Computed values

crystal; symmetry; case; method; remark; result
α-cristobalite SiO2(101) with 4.9 Q3 silanols (single Si-OH) per nm²; -; "reaction O-H* + O-WF5* → (O)2WF4* + HF (later ligand exchange; following O-H* + WF6 → O-WF5* + HF; the grafted W is bonded to one O of the surface), 1.63 nm² simulation cell"; r2SCAN+rVV10; -; "ZPVE correction to the activation barrier -0.01 eV; ΔZPE of reaction (to separated products) -0.09 eV"
HfO2(001) (monoclinic, clean surface); -; ordered monolayer of the sulfonic acid C10H5F17O3S (R-SO3H → RSO3* + H*, R = 1H,1H,2H,2H-perfluorodecyl, H* on a surface anion), 1-molecule cell, 3.79 molecules/nm²; rev-vdW-DF2; "this kind of calculation missed its lab check; such changes were mostly too negative; the surface may rebuild to a lower form"; work function shift relative to the uncoated surface, from the vacuum potential step in the absence of band bending 0.26 eV
S at the W(001)/TiN(001) coincidence interface; -; 1 solute per 0.80 nm², 8:9 surface unit cell match, twist angle 45°, TiN strain -0.2% and -0.2%; r2SCAN meta-GGA; "this method missed its lab check; an idealized interface, with no sites tried inside the TiN"; "Rice-Wang change in cleavage work per impurity atom (negative when embrittling), impurity left on the TiN side of the cleaved interface 0.27 eV; solute-induced change in the work of separation per unit area, with the solute left on the TiN fracture surface 0.05 J/m^2"
theta-Al2O3; C2/m; interstitial H atom next to a Hf-for-Al substitution, charge 0, Cs symmetry, local vibrational mode: the 3rd highest of 3; PBEsol at r2SCAN's lattice; -; harmonic frequency calculated in the 100-atom host supercell with one k-point 1309 cm-1
AlN; -; Ti-for-Al substitution next to an O-for-N substitution, charge 0, spin 1, about Cs symmetry, nucleus: Ti with 3 N at 2.06 to 2.14 Å and 1 O at 2.16 Å, part of the defect and with the most spin; DD-PBE0 on HSE06 geometries; "transition-metal guests' couplings missed their lab check; the orbital term is left out, and may be large"; dipolar hyperfine constant T for ⁴⁷Ti (A∥ = a_iso + 2T) -2.70 MHz